Relaxed structures from a DFT study of the reaction SiCl4* → SiCl3* + Cl* on Si-terminated tetragonal WSi2(112) precovered with 4.0 N(CH3)2 per nm²

They can include metastable forms and reference structures, such as a clean host or a free molecule. Learned potentials proposed many of the starting structures, and made any amorphous part.

A slab (C10H30N5Si60W24), relaxed in rev-vdW-DF2 with the first 48 atoms held:
129
Lattice="12.8777 0 0 -3.2607 9.6582 0 0 0 30" pbc="T T F"
Si 3.079 3.092 6
Si 9.518 3.092 6
Si -0.154 6.311 6
Si 6.285 6.311 6
Si 3.051 9.531 6
Si 9.49 9.531 6
Si 5.51 2.3 6.67
Si 11.949 2.3 6.67
Si 2.276 5.519 6.67
Si 8.715 5.519 6.67
Si -0.957 8.739 6.67
Si 5.482 8.739 6.67
W 1.479 1.485 7.321
W 7.918 1.485 7.321
W 4.685 4.705 7.321
W 11.124 4.705 7.321
W 1.451 7.924 7.321
W 7.89 7.924 7.321
Si 3.887 0.671 7.973
Si 10.326 0.671 7.973
Si 0.654 3.89 7.973
Si 7.093 3.89 7.973
Si 3.86 7.109 7.973
Si 10.299 7.109 7.973
Si 3.085 3.098 8.643
Si 9.524 3.098 8.643
Si -0.148 6.317 8.643
Si 6.29 6.317 8.643
Si 3.057 9.537 8.643
Si 9.496 9.537 8.643
W 5.493 2.283 9.294
W 11.932 2.283 9.294
W 2.26 5.503 9.294
W 8.699 5.503 9.294
W -0.973 8.722 9.294
W 5.465 8.722 9.294
Si 1.462 1.468 9.946
Si 7.901 1.468 9.946
Si 4.668 4.688 9.946
Si 11.107 4.688 9.946
Si 1.435 7.907 9.946
Si 7.874 7.907 9.946
Si 3.893 0.676 10.616
Si 10.332 0.676 10.616
Si 0.66 3.896 10.616
Si 7.099 3.896 10.616
Si 3.866 7.115 10.616
Si 10.304 7.115 10.616
W 3.081 3.097 11.26
W 9.523 3.092 11.261
W -0.147 6.311 11.262
W 6.287 6.315 11.257
W 3.061 9.533 11.251
W 9.489 9.542 11.266
Si 5.499 2.309 11.889
Si 11.94 2.308 11.895
Si 2.278 5.514 11.883
Si 8.716 5.526 11.882
Si -0.96 8.743 11.887
Si 5.485 8.739 11.871
Si 7.905 1.467 12.746
Si 1.472 1.461 12.771
Si 4.66 4.665 12.803
Si 11.106 4.667 12.799
Si 1.43 7.886 12.764
Si 7.879 7.888 12.775
W 3.91 0.679 13.134
W 7.12 3.914 13.143
W 10.32 7.128 13.143
W 10.344 0.697 13.169
W 0.685 3.914 13.169
W 3.885 7.133 13.165
Si 3.017 9.473 13.834
Si 3.076 3.002 13.881
Si 9.497 3.047 13.874
Si 6.275 6.228 13.868
Si -0.178 6.254 13.863
Si 9.504 9.476 13.864
Si 5.631 8.666 14.333
Si 5.823 2.148 14.504
Si -0.69 2.198 14.528
Si 2.424 5.483 14.516
Si 8.892 5.491 14.502
Si -0.685 8.622 14.517
N 8.726 5.61 16.229
H 2.162 1.083 16.255
N 5.825 2.078 16.256
N 11.94 2.198 16.264
H -1.065 4.305 16.297
N 2.487 5.488 16.255
H 3.782 7.143 16.327
H 9.681 7.484 16.319
N -0.725 8.666 16.261
H 4.915 3.97 16.396
H 11.802 0.107 16.507
H 1.281 3.777 16.497
H 7.655 3.803 16.461
H 6.898 0.289 16.574
H -0.452 6.603 16.574
H 5.148 0.142 16.907
C 11.477 3.434 16.88
H 10.37 3.469 16.925
C 8.997 6.861 16.913
C 2.247 0.246 16.965
C 6.021 0.824 16.97
H 10.323 0.994 16.967
C 11.434 1.033 16.97
C 4.993 3.032 16.969
C 7.858 4.74 16.997
C 3.269 6.451 17.01
H 3.966 2.649 17.125
C 1.771 4.553 17.102
H 8.06 7.433 17.084
C -0.488 7.543 17.144
H 6.885 5.234 17.204
H 1.294 0.169 17.524
H 4.031 5.942 17.633
H 3.044 0.49 17.694
H 0.999 5.068 17.704
H 2.626 7.044 17.69
H 0.476 7.653 17.68
H 2.462 4.06 17.811
H -1.013 3.526 17.912
H 9.453 6.667 17.901
H -1.284 7.455 17.906
H 6.216 1.036 18.037
H 11.774 1.053 18.023
H 5.426 3.264 17.959
H 8.322 4.497 17.973
